Computed values

At the r2SCAN level, Pt2CsS3 [R-3m] shows a G of 16 GPa and a Young's modulus (Y) of 43 GPa.
According to r2SCAN, ZnIn2SnO6 [R3] has a G of 62 GPa and a Young's modulus (Y) of 166 GPa.
At the r2SCAN level, Ga2Fe5Si [C2/m] shows a G of 47 GPa and a Young's modulus (Y) of 129 GPa.
According to r2SCAN, Pd3NaH2 [Cmmm] has a G of 35 GPa and a Young's modulus (Y) of 96 GPa.
According to r2SCAN, Ti5HfC5 [C2/m] has a G of 163 GPa and a Young's modulus (Y) of 393 GPa.
At the r2SCAN level, Th2LaSi6 [P6/mmm] shows a G of 49 GPa and a Young's modulus (Y) of 126 GPa.
At the r²SCAN+rVV10 level, GeTe2 [P-3m1] shows a G of 10 GPa and a Young's modulus (Y) of 28 GPa.
According to r2SCAN, AlLiK2H6 [R-3m] has a G of 24 GPa and a Young's modulus (Y) of 57 GPa.
According to r²SCAN+rVV10, AgCaSb [P6_3/mmc] has a G of 30.6 GPa and a Young's modulus (Y) of 77.2 GPa.
At the r²SCAN+U level, Cd2OS [I-42d] shows a G of 16 GPa and a Young's modulus (Y) of 46 GPa.
At the r2SCAN level, Sc2YO4 [Pm] shows a G of 95.5 GPa and a Young's modulus (Y) of 240 GPa.
At the r2SCAN level, Ti4CoSb2 [I4/mcm] shows a G of 64 GPa and a Young's modulus (Y) of 157 GPa.
At the r²SCAN+rVV10 level, Lu2Se2S [Fddd] shows a G of 36 GPa and a Young's modulus (Y) of 88 GPa.
According to r2SCAN, Ni7Fe5 [P4/mmm] has a G of 95 GPa and a Young's modulus (Y) of 245 GPa.
At the r2SCAN level, NbTi5C3 [C2/m] shows a G of 119 GPa and a Young's modulus (Y) of 298 GPa.
At the r2SCAN level, Sc3AuO6 [P-1] shows a G of 80 GPa and a Young's modulus (Y) of 210 GPa.
At the r²SCAN+rVV10 level, Y2SiS [R-3m] shows a G of 47 GPa and a Young's modulus (Y) of 116 GPa.
At the r2SCAN level, GaCo8Fe4Si3 [R-3m] shows a G of 120 GPa and a Young's modulus (Y) of 306 GPa.
According to r2SCAN, NbNiAl [Imma] has a G of 121 GPa and a Young's modulus (Y) of 299 GPa.
According to r2SCAN, Ba3P4 [Fdd2] has a G of 21 GPa and a Young's modulus (Y) of 53 GPa.
According to r2SCAN, orthorhombic Ca2Si has a G of 24 GPa and a Young's modulus (Y) of 60 GPa.
According to r2SCAN, ScZr3N4 [Pm-3m] has a G of 170.4 GPa and a Young's modulus (Y) of 418 GPa.
At the r2SCAN level, ReTaHf [P4/nmm] shows a G of 106 GPa and a Young's modulus (Y) of 268 GPa.
According to r2SCAN, beta-VAgO3 [Cm] has a G of 18 GPa and a Young's modulus (Y) of 50 GPa.